Calculated properties

Calculations on a surface Si atom (bonded to 3 O, and to O of the adsorbate; 2.3 Å below the adsorbate-free surface's top heavy atom) beside reacted RuO4 (turned into CH3O4Ru (with CH3 from the slab, on Si)) on (101)-oriented α-cristobalite SiO2 with 4.9 × 10¹⁴ surface Si-CH3 groups/cm² (at a coverage of 0.61/nm²) with r2SCAN+rVV10 (remark: other products may be lower) yield a length of the shortest silicon–oxygen bond of 1.60 Å, a maximum bond distance r_max(Si–O) of 1.62 Å and a substrate–adsorbate bond distance d(Si–O) of 1.64 Å.